Calculations on monoclinic TiV3ZnAlC2 in Cm, monoclinic with PBEsol yield an E_f of -0.6 eV per atom.

With PET-OMat-S+D3(BJ) (machine-learned potential), we obtain for a neutral sulfur self-interstitial in trigonal SrCu2GeS4 in P3_221, trigonal (24-atom host supercell, chemical potentials taken from the elemental phases) an E_form of 0.5 eV.

With PBEsol, we obtain for orthorhombic BaUSi2O8 in Cmcm, orthorhombic an a-axis lattice constant of 5.657 Å, a unit-cell parameter b of 16.44 Å and a lattice parameter c of 7.660 Å.

With revTPSS, we obtain for the neutral platinum vacancy in orthorhombic W2Ir5Pt in Amm2, orthorhombic (32-atom host supercell, chemical potentials taken from the elemental phases) (remark: doubtful: it includes the strain energy of another functional's geometry) an E_form of 2.7 eV.

Calculations on a neutral Br interstitial in NbCl3Br in C2/m (30-atom cell) with rVV10 yield a total magnetic moment per cell of 1 μB and a maximum atom-resolved spin moment of 0.335 μB.

With r2SCAN, we obtain for rhombohedral ordered In0.75Ga0.25N (11-20) in R-3m, rhombohedral (8.0 Å slab) an average distance from each atom to its closest neighbor of 2.179 Å, a film thickness measured between the outermost atomic centers of 6.603 Å and a minimum distance between any two atoms of 2.001 Å.

With r2SCAN, we obtain for a two-dimensional structure of ordered SnS1.5Te0.5 an a-axis lattice constant of 3.802 Å, a unit-cell parameter b of 6.522 Å and a vertical height h between the lowest and highest atoms of 3.293 Å.

With LAK, we obtain for the neutral germanium vacancy in tetragonal Hf2TaGe2 in P4/mbm, tetragonal (30-atom host supercell, chemical potentials taken from the elemental phases) (remark: doubtful: it includes the strain energy of another functional's geometry) an E_form of 3.1 eV.

With r2SCAN, we obtain for As substituting for Zn in ilmenite-type ZnTiO3 in R-3 (1 in 8) a total magnetic moment per cell of 1 μB and a maximum atom-resolved spin moment of 0.257 μB.

With LDA, we obtain for orthorhombic Ca2Ga2O5 in Ima2, orthorhombic a computed maximum gap around the Fermi energy of 2.313 eV and a computed highest occupied to lowest unoccupied eigenvalue gap of 2.313 eV.

Calculations on tetragonal Zr4Ag3 in I4/mmm, tetragonal with EAM (force field) yield a bulk elastic modulus of 112 GPa.

With HSE06, we obtain for Cs2Ca2H2Cl3F in Fmmm an E_f of -1.9 eV per atom.

Calculations on the neutral indium vacancy (10-fold site) in tetragonal PtIn5 in I4/mcm, tetragonal (supercell of 24 atoms) with optPBE-vdW (remark: doubtful) yield a density of states within about 0.4 eV of the Fermi energy of 0.395 states/eV per atom.

Calculations on orthorhombic Ta4Pd (001) in Fmmm, orthorhombic (11.1 Å slab) with PET-MAD-S 1.6 (machine-learned potential) yield a surface energy σ of 2.5 J m-2.

With HSE06, we obtain for Ga substituting for Zn in CaRhZn in C2/m (1 in 12) a density of states within about 0.4 eV of the Fermi energy of 0.362 states/eV per atom.

With r2SCAN, we obtain for the (100) surface of MnCo5Zn2 in I4/mmm (6.0 Å film) a WF of 4.8 eV.

Calculations on the neutral tin vacancy in tetragonal ordered Sn0.25Ge0.75 in I-42d, tetragonal (32-atom supercell, Ge-rich conditions) with PBEsol yield an E_form of 2.5 eV.

Calculations on tetragonal TiTaIr2 in P4/mmm, tetragonal with rMS-RPBEl yield a density of states within about 0.4 eV of the Fermi energy of 0.526 states/eV per atom.

Calculations on gallium substituting for germanium in monoclinic Na2GeS3 in P2_1/c, monoclinic (Ga doping level: 12.5%) with WC yield a total magnetic moment per cell of 0.916 μB and a maximum atom-resolved spin moment of 0.384 μB.

With PBEsol, we obtain for orthorhombic BaIn in Cmcm, orthorhombic an average volume per atom of 34 Å³/atom.

Calculations on magnesium substituting for cadmium (next to 1 Se and 3 Te) in trigonal ordered CdSe0.5Te0.5 in P3m1, trigonal (site fraction 1/16) with BLYP yield a computed maximum gap around the Fermi energy of 0.313 eV and a computed highest occupied to lowest unoccupied eigenvalue gap of 0.313 eV.

With HSE06, we obtain for a neutral Ag interstitial in Ca2AgN in Cmcm (32-atom cell) a computed highest occupied to lowest unoccupied eigenvalue gap of 0.000 eV.

Calculations on orthorhombic ordered Hf0.5Ti0.5Te2 in Imma, orthorhombic with OFR2 yield a density of states within about 0.4 eV of the Fermi energy of 0.385 states/eV per atom.

Calculations on a neutral lithium interstitial in monoclinic CsSnF2Br in Cm, monoclinic (supercell of 35 atoms) with r2SCAN yield a total magnetic moment per cell of 1 μB and a maximum atom-resolved spin moment of 0.343 μB.